Calculated properties

Within HSE06 on r2SCAN geometries, an In atom (bonded to 5 O; to 6 O without the defect; 1.93 Å from the defect) at an O vacancy (charge 0; the missing O was bonded to 1 In, 1 Ga and 1 Zn; nearest metals Zn at 1.6 Å, Ga at 1.9 Å, In at 1.9 Å, Ga at 2.6 Å and Ga at 3.0 Å) in amorphous InGaZnO4 (remark: such values missed their lab check, which had only other elements; a learned potential made the glass) is found to have a quadrupole coupling constant C_Q of ¹¹⁵In of 270 MHz.